compound	space group	functional	result
Rh$_7$PtGa$_4$	P$\bar{1}$	r²SCAN	Rh–Ga nearest-neighbor distance 2.48 Å; Pt–Ga nearest-neighbor distance 2.55 Å
K$_2$LiMnH$_6$	P$\bar{3}$m1	r²SCAN	Mn–H nearest-neighbor distance 1.67 Å; Li–H nearest-neighbor distance 1.96 Å; K–H nearest-neighbor distance 2.85 Å